Computed values

With DD-PBE0 on r2SCAN+rVV10 geometries, we obtain for anatase TiO2 with 1 Mg for Ti and 1 W for Ti in 16 formula units (lowest arrangement found, stress-free, space group Pmm2) (remark: not checked against measurements) a calculated band gap of 3.61 eV.
With HSE06 on r2SCAN+rVV10 geometries, we obtain for magnesium- and silicon-codoped wurtzite AlN, with 8.33% and 8.33% of cation sites occupied, respectively ((0001) film at +2% biaxial strain, one quasi-random Al40Mg4Si4N48 cell, uniform polarization reversal through the layered hexagonal structure) a calculated band gap (at the transition state) of 4.49 eV.
Calculations on the polar Pca2₁ phase of Hf0.5Zr0.5O2 with 6.25 cat.% Ba and 12.5 cat.% Ta (stress-free, one quasi-random Hf13Zr13Ta4Ba2O64 cell, lowest unconstrained path found for polarization reversal in 32 formula units) with HSE06 on r2SCAN+rVV10 geometries (remark: the saddle is unconfirmed) yield a calculated band gap (at the transition state) of 5.19 eV.
Calculations on strontium- and hafnium-codoped wurtzite GaN, with 25% and 25% of cation sites occupied, respectively (stress-free, one quasi-random Ga24Sr12Hf12N48 cell) with HSE06 on r2SCAN+rVV10 geometries (remark: this method missed its lab check) yield a calculated band gap (counting any defect levels) of 2.05 eV.
With HSE06 on r2SCAN+rVV10 geometries, we obtain for the antipolar Pbca polymorph of ZrO2 containing 12.5% gadolinium in its cation sublattice and 6.25% fluorine in its anion sublattice (stress-free, one quasi-random Zr28Gd4O60F4 cell) (remark: not checked against measurements; 4f levels left out) a calculated band gap (counting any defect levels) of 5.44 eV.
With r2SCAN+rVV10, we obtain for rock salt GaN with Ca on 12.5% of the cation sites and Ge on 12.5% of the cation sites (stress-free, one quasi-random Ga36Ca6Ge6N48 cell) (remark: the same calculation in HSE06 missed its lab check) a calculated band gap (counting any defect levels) of 1.46 eV.
With HSE06 on r2SCAN+rVV10 geometries, we obtain for Pca2₁ ZrO2 with 3.12% Sc on cation sites and 1.56% Cl on anion sites (stress-free, one quasi-random Zr31ScO63Cl cell, uniform polarization reversal with the polar and spacer layers swapping roles) (remark: the band's highest image may be no saddle; another path to the same state is lower) a calculated band gap (at the transition state) of 6.08 eV.
Calculations on planar-constrained hexagonal h-Al0.75Sc0.25N with 8.33% of the cations replaced by Mg and 8.33% by Zr (stress-free, one quasi-random Al28Sc12Zr4Mg4N48 cell) with HSE06 on r2SCAN+rVV10 geometries (remark: this method missed its lab check) yield a calculated band gap (counting any defect levels) of 2.45 eV.
With HSE06 on r2SCAN+rVV10 geometries, we obtain for GaN in the zinc blende structure with As on 4.17% of anion sites (stress-free, Ga48N46As2 cell) (remark: this method missed its lab check) a calculated band gap (counting any defect levels) of 2.47 eV.
With HSE06 on r2SCAN+rVV10 geometries, we obtain for HfSSe (S-Hf-Se from the top) on SnS2 in the AbC BcA stacking (sites lettered from the bottom, anions in capitals, strained to a common lattice) (remark: not checked against measurements) a calculated band gap of 1.33 eV.
Calculations on the tetragonal polymorph of ZrO2 (P42/nmc) with 3.12% of its cation sites taken by Ga and 3.12% by V (stress-free, one quasi-random Zr30GaVO64 cell) with HSE06 on r2SCAN+rVV10 geometries (remark: not checked against measurements) yield a calculated band gap (counting any defect levels) of 3.96 eV.
Calculations on zinc- and zirconium-codoped wurtzite Al0.75Sc0.25N, with 8.33% and 8.33% of cation sites occupied, respectively (stress-free, one quasi-random Al28Sc12Zr4Zn4N48 cell, uniform polarization reversal through the layered hexagonal structure) with HSE06 on r2SCAN+rVV10 geometries yield a calculated band gap (at the transition state) of 2.48 eV.
Calculations on a bilayer of α-In2Se3-type Ga2Te3 (fourfold side down) in AbBcA BaAcB stacking (sites lettered from the bottom, anions in capitals) with r2SCAN+rVV10 (remark: not checked against measurements; rough, as the gap is nearly or fully closed; a layer's own planes slip at some shifts, so it may keep its form only by symmetry; a negative gap means that bands overlap) yield a calculated band gap of 0.00 eV.
With optB86b-vdW, we obtain for a bilayer of boron phosphide on MoSSe (S-Mo-Se from the bottom) in AbA Cb stacking (sites lettered from the bottom, anions in capitals, strained to a common lattice) (remark: not checked against measurements) a calculated band gap of 0.70 eV.
Calculations on antipolar orthorhombic (Pbca) ZrO2 with Al on 6.25% of the cation sites and compensating vacancies on 1.56% of the O sites, with the dopants filling adjacent cation planes in turn, normal to the polar phase's c axis (stress-free, Zr30Al2O63 cell) with r2SCAN+rVV10 (remark: not checked against measurements) yield a calculated band gap (counting any defect levels) of 4.25 eV.
With rev-vdW-DF2 with spin-orbit coupling, we obtain for a bilayer of H-WSTe (S-W-Te from the bottom) on H-WSTe (Te-W-S from the bottom) in AbA BaB stacking (sites lettered from the bottom, anions in capitals) (remark: not checked against measurements) a calculated band gap of 0.47 eV.
Calculations on baddeleyite-type (P21/c) HfO2 with Sr substituting 3.12% of the cations, dopant-compensating vacancies on 1.56% of the O sites and additional uncompensated vacancies on 1.56% of the O sites (stress-free, one quasi-random Hf31SrO62 cell) with HSE06 (remark: not checked against measurements) yield a calculated band gap (counting any defect levels) of 2.07 eV.
With HSE06, we obtain for tetragonal (P42/nmc) ZrO2 with Tb on 12.5% of the cation sites and compensating vacancies on 3.12% of the O sites (stress-free, one quasi-random Zr28Tb4O62 cell) (remark: not checked against measurements; the tetragonal cell is distorted, and is tetragonal only on average; 4f levels left out) a calculated band gap (counting any defect levels) of 5.58 eV.
Calculations on HfO2:Ba (Pca2₁, 6.25% cation-site substitution, 3.12% of O sites vacant for charge balance) ((111) film at -2% biaxial strain, one quasi-random Hf30Ba2O62 cell, lowest unconstrained path found for polarization reversal in 32 formula units) with HSE06 on r2SCAN+rVV10 geometries yield a calculated band gap (at the transition state) of 5.55 eV.
With r2SCAN, we obtain for rocksalt-structured AlN with 16.7% of its cation sites taken by Ca and 16.7% by Sn (stress-free, one quasi-random Al32Ca8Sn8N48 cell) (remark: the same calculation in HSE06 missed its lab check) a calculated band gap (counting any defect levels) of 2.18 eV.
With r2SCAN, we obtain for ZrO2:Y (Pca2₁, 12.5% cation-site substitution, 3.12% of O sites vacant for charge balance) (clamped to the polar phase's (001) plane at 0% biaxial strain, in its own lowest orientation, one quasi-random Zr28Y4O62 cell) (remark: not checked against measurements) a calculated band gap (counting any defect levels) of 3.93 eV.
Calculations on a parallel bilayer of Bi2Se3 in AbCaB CaBcA stacking (sites lettered from the bottom, anions in capitals) with HSE06 on r2SCAN+rVV10 geometries (remark: not checked against measurements) yield a calculated band gap of 1.06 eV.
Calculations on m-Hf0.5Zr0.5O2 (space group P21/c) with substitutional Gd at 12.5% and Si at 6.25% of cation sites plus charge-compensating vacancies at 3.12% of O sites (stress-free, one quasi-random Hf13Zr13Gd4Si2O62 cell) with HSE06 (remark: not checked against measurements; 4f levels left out) yield a calculated band gap (counting any defect levels) of 5.23 eV.
Calculations on monoclinic (P21/c) ZrO2 with Zn on 6.25% of the cation sites and W on 6.25% of the cation sites (stress-free, one quasi-random Zr28Zn2W2O64 cell) with HSE06 (remark: not checked against measurements) yield a calculated band gap (counting any defect levels) of 4.11 eV.